ruthenium aluminide (Pm-3m), rearranged defect that replaces one Al with O
functional: r²SCAN
remark: not checked against measurements; it's magnetic in only some functionals
formation energy relative to that of off-center O on Al's site: -0.78 eV